{"compound": "(101) marcasite-type NiSe2 surface", "system": "no spin", "method": "DFT (PBEsol)", "surface energy per unit area [J/m^2]": 0.45}
{"compound": "ZrAgZn", "space_group": "P63/mmc", "system": "(21-30) surface", "method": "DFT (r2SCAN)", "surface energy per unit area [J/m^2]": 1.72}